First-principles data

Compound & Space group & System & Functional & Remark & Result \\
\hline
c-BP & - & C$_{i}$ defect, neutral, 1e20 defects/cm³ & HSE06 (partly with r²SCAN force constants) + T-matrix and Boltzmann transport & the same calculation in r2SCAN missed its lab check; from a small supercell, whose images affect the defect strongly & average rate of phonon scattering by defects at 1.5 THz 0.76 ns⁻¹; average rate of phonon scattering by defects at 2 THz 2.9 ns⁻¹; average rate of phonon scattering by defects at 3 THz 29 ns⁻¹; average rate of phonon scattering by defects at 4 THz 230 ns⁻¹; average rate of phonon scattering by defects at 6 THz 190 ns⁻¹; average rate of phonon scattering by defects at 8 THz 130 ns⁻¹ \\
4H-SiC (P63mc) with V on 2.78% of the C sites (1.3×10²¹ cm⁻³) & - & periodic array of neutral dopants, site beside 4 Si (hexagonal), at the undoped r2SCAN lattice, site symmetry m, no spin-orbit coupling & DFT-r2SCAN & not checked against measurements; another form is close in energy, and other methods may prefer it & mean energy of the majority-spin V d level in the conduction band relative to the VBM 3.48 eV; bottom of the V d level in the majority-spin channel of the conduction band, relative to the valence band maximum 3.08 eV; E$_{top}$ − E$_{VBM}$ of the majority-spin V d resonance in the conduction band 4.23 eV; occupation of the V d level in the conduction band in the majority-spin channel 0.0 %; V weight of the majority-spin V d level in the conduction band 47 % \\
a-Ta$_{2}$O$_{5}$ functionalized with OH at 4.7 groups/nm² & - & C atom (in C8H20N2OTa; bonded to 2 H, N and C; C-N 1.47 Å, C-C 1.52 Å) of the adsorbed product of the step O-Ta(NtBu)(NEt2)2* + H2O → O-Ta(NtBu)(NEt2)(OH)* + HNEt2 (earlier: Ta(NtBu)(NEt2)3 binds at O-H and loses NEt2 as HNEt2), coverage 0.79 per nm² & PBEsol ΔSCF on r²SCAN+rVV10 geometries & not checked against measurements; one small patch, and a learned potential made the glass; the surface is metastable, as it has a lower form; the product may have lower forms & core-level C 1s binding-energy shift (relative to C bonded to 2 H, N and C in gaseous Ta(NtBu)(NEt2)3, a mean over 6 such atoms) -0.09 eV \\
zinc-blende SiGe & F-43m & Mn on Si's site, an ordered alloy, charge 0, spin 3/2, about C3v symmetry, nucleus: Si with 4 Ge at 2.40 Å, 7.84 Å from the atom with the most spin, mean of 6 alike & PBEsol on HSE06 geometries & may be spin-contaminated; sensitive to the k-mesh; the isotropic part lacks core polarization & ²⁹Si a$_{iso}$ 0.72 MHz; axial spin-dipolar term b of the ²⁹Si A-tensor (A∥ = a$_{iso}$ + 2b) 0.40 MHz \\